Computed values

Task: estimate the r2SCAN result for the (10-11) surface plane of skutterudite Rh2Ge3Se3 (top layer half a plane of Ge2Se2, then GeSe2, Ge, 4 Rh, Ge, GeSe2, Ge2Se2 and GeSe2, from the bulk band edges).
Answer: VBM depth below vacuum 4.94 eV